Calculations on FeGa6Sn2 intermetallic (Amm2) with r2SCAN yield a magnetization M of 0.00 μB/atom.
With r2SCAN, we obtain for the (210) surface of WRu2Zn intermetallic (Fm-3m) a surface formation energy of 3.09 J m⁻².